crystal & space group & theory & result \\
\hline
In1 S2 Se3 Y6 & C2/m & DFT-r2SCAN & plasma frequency 3.35 eV; rms Fermi velocity 4.90 ×10⁵ m/s; resistivity times mean free path 23.4 ×10⁻¹⁶ Ω m²; lowest plasma frequency 2.47 eV; highest plasma frequency 3.74 eV; resistivity times mean free path along best axis 19.5 ×10⁻¹⁶ Ω m² \\
iron monoaluminide & Cmmm & DFT-r2SCAN & plasma frequency 2.40 eV; rms Fermi velocity 3.02 ×10⁵ m/s; resistivity times mean free path 27.4 ×10⁻¹⁶ Ω m²; lowest plasma frequency 2.07 eV; highest plasma frequency 2.86 eV; resistivity times mean free path along best axis 20.1 ×10⁻¹⁶ Ω m² \\
Y4Mg5Co2 & P2/m & DFT-r2SCAN & plasma frequency 2.46 eV; rms Fermi velocity 2.91 ×10⁵ m/s; resistivity times mean free path 27.1 ×10⁻¹⁶ Ω m²; lowest plasma frequency 1.71 eV; highest plasma frequency 2.81 eV; resistivity times mean free path along best axis 21.3 ×10⁻¹⁶ Ω m² \\
Co1 Cu2 Sc8 & C2/m & DFT-r2SCAN & plasma frequency 1.49 eV; rms Fermi velocity 1.81 ×10⁵ m/s; resistivity times mean free path 42.6 ×10⁻¹⁶ Ω m²; lowest plasma frequency 1.21 eV; highest plasma frequency 1.63 eV; resistivity times mean free path along best axis 37.5 ×10⁻¹⁶ Ω m² \\
BaCa3Al8 & P3m1 & DFT-r2SCAN & plasma frequency 4.16 eV; rms Fermi velocity 5.70 ×10⁵ m/s; resistivity times mean free path 17.2 ×10⁻¹⁶ Ω m²; lowest plasma frequency 3.46 eV; highest plasma frequency 4.47 eV; resistivity times mean free path along best axis 15.2 ×10⁻¹⁶ Ω m² \\
Sc4NiPt2Zn & R-3m & DFT-r2SCAN & plasma frequency 4.87 eV; rms Fermi velocity 4.87 ×10⁵ m/s; resistivity times mean free path 10.7 ×10⁻¹⁶ Ω m²; lowest plasma frequency 4.69 eV; highest plasma frequency 4.96 eV; resistivity times mean free path along best axis 10.4 ×10⁻¹⁶ Ω m² \\
Al1 Pt6 Ti1 & P4/mmm & DFT-r2SCAN & plasma frequency 3.40 eV; rms Fermi velocity 3.64 ×10⁵ m/s; resistivity times mean free path 17.0 ×10⁻¹⁶ Ω m²; lowest plasma frequency 3.38 eV; highest plasma frequency 3.43 eV; resistivity times mean free path along best axis 16.9 ×10⁻¹⁶ Ω m² \\
Ba1 Sn1 Y1 & P4/nmm & DFT-r2SCAN & plasma frequency 0.73 eV; rms Fermi velocity 2.97 ×10⁵ m/s; resistivity times mean free path 292 ×10⁻¹⁶ Ω m²; lowest plasma frequency 0.24 eV; highest plasma frequency 0.88 eV; resistivity times mean free path along best axis 202 ×10⁻¹⁶ Ω m² \\
inverse Heusler Mn$_2$CoSi & - & DFT-r2SCAN & plasma frequency 3.00 eV; rms Fermi velocity 2.91 ×10⁵ m/s; resistivity times mean free path 16.9 ×10⁻¹⁶ Ω m²; spin polarisation of current 100 % \\
Mg4 Sc1 Y3 & P4/mmm & DFT-r2SCAN & plasma frequency 3.50 eV; rms Fermi velocity 3.87 ×10⁵ m/s; resistivity times mean free path 17.0 ×10⁻¹⁶ Ω m²; lowest plasma frequency 3.48 eV; highest plasma frequency 3.50 eV; resistivity times mean free path along best axis 16.8 ×10⁻¹⁶ Ω m² \\
Cr2P & Pnma & DFT-r2SCAN & plasma frequency 1.55 eV; rms Fermi velocity 1.33 ×10⁵ m/s; resistivity times mean free path 30.5 ×10⁻¹⁶ Ω m²; lowest plasma frequency 1.37 eV; highest plasma frequency 1.79 eV; resistivity times mean free path along best axis 24.9 ×10⁻¹⁶ Ω m² \\
Al2 Ca8 Ga1 & C2/m & DFT-r2SCAN & plasma frequency 1.77 eV; rms Fermi velocity 3.68 ×10⁵ m/s; resistivity times mean free path 61.0 ×10⁻¹⁶ Ω m²; lowest plasma frequency 1.17 eV; highest plasma frequency 2.26 eV; resistivity times mean free path along best axis 38.0 ×10⁻¹⁶ Ω m² \\